Simulation summary

formula, space group, functional, result
Sc2Mg3Cu2, "Cmmm, #65", DFT (r2SCAN), density of states at the Fermi energy 0.63 per eV per atom
RaAm(CO3)2F, R-3m, DFT (r2SCAN), electron eff. mass (ab plane) 12 m_0
Ag3Pd3Te8, "R-3m, #166", r2SCAN+rVV10, interband contribution to ε2 at 0.5 eV 70; interband contribution to ε2 at 0.75 eV 38; interband contribution to ε2 at 1 eV 30; interband contribution to ε2 at 1.25 eV 23; interband contribution to ε2 at 1.5 eV 19; interband contribution to ε2 at 2 eV 13
C5H4N2O2, Pnma, r2SCAN+rVV10, nearest-neighbour bond length d(H–O) 1.04 angstrom; nearest-neighbour bond length d(C–H) 1.08 angstrom; nearest-neighbour bond length d(C–O) 1.22 angstrom; nearest-neighbour bond length d(C–N) 1.33 angstrom
Ba2Mg12Au7, "P-6, #174", DFT (r2SCAN), bulk resistivity times mean free path along the axis where the product is largest 27.5 ×10⁻¹⁶ Ω m²
Ti3Mo2Pt, "P4/mmm, #123", DFT (r2SCAN), enthalpy of formation -0.43 eV/atom
KP5, "Pmc2_1, #26", r2SCAN+rVV10, energy above the ground-state hull 0.0 meV/atom; atomization energy per atom 3.41 eV/atom; density 2.24 g/cm^3
La3CuAg2, Cmmm, DFT (r2SCAN), spectral width of the hyperbolic regime 0.00 eV; interband ε2 averaged over 800–2500 nm 27
Pr2Ru3Ge5, "Ibam, #72", DFT (r2SCAN), volume-normalised absorption cross-section of a small spherical particle in water over 400–700 nm 12 μm²/μm³; volume-normalised absorption cross-section of a small spherical particle in water over 700–1350 nm 5.2 μm²/μm³
CoRuS2, "P-4m2, #115", r2SCAN+rVV10, colour parameter L* 75; CIELAB a* -2; b* coordinate in CIELAB colour space 4; C*ab 5
HfTiAs, "P4/nmm, #129", DFT (r2SCAN), bulk resistivity times mean free path along the axis where the product is largest 31.9 ×10⁻¹⁶ Ω m²
Co2Se2ICl, "Pmm2, #25", r2SCAN+rVV10, Co 3d partial density of states at the Fermi level per eV per Co atom 0.21; Se 4p partial density of states at the Fermi level per eV per Se atom 0.063; I 5p partial density of states at the Fermi level per eV per I atom 0.12; Cl 3p partial density of states at the Fermi level per eV per Cl atom 0.027